Computed values

- AlH<sub>2</sub>(hfac) species adsorbed on a (111)-oriented rhodium surface, hfac: hexafluoroacetylacetonate: rev-vdW-DF2 (remark: some starts fell apart, so it may be short-lived) longest O-C bond length in the adsorbate 1.41 Å, maximum C–C bond distance in the adsorbate 1.53 Å, longest C-F bond length in the adsorbate 1.36 Å
- Cu(hfac)2 adsorbed on Al-terminated θ-CuAl2(001) precovered with 0.5 hfac per nm², 1.83 nm² cell, hfac: hexafluoroacetylacetonate: rev-vdW-DF2 (remark: an adsorbed state may be short-lived; it may split as it lands) longest O-C bond length in the adsorbate 1.49 Å, maximum C–C bond distance in the adsorbate 1.53 Å, longest C-F bond length in the adsorbate 1.41 Å